Simulation summary

## Zn2SnO4 (P4122) with 12.5% of the Zn sites occupied by Ce (3.1×10²¹ cm⁻³), periodic array of neutral dopants, site beside 4 O, at the undoped r2SCAN lattice, no spin-orbit coupling
LAK on r²SCAN geometries results
remark: not checked against measurements
mean energy of the lowest majority-spin Ce f level in the conduction band (above the valence band edge): 3.44 eV
bottom of the lowest majority-spin Ce f level in the conduction band (above the valence band edge): 3.41 eV
top of the lowest majority-spin Ce f level in the conduction band (above the valence band edge): 3.45 eV
filling of the lowest majority-spin Ce f level in the conduction band: 100 %
share on Ce of the lowest majority-spin Ce f level in the conduction band: 98 %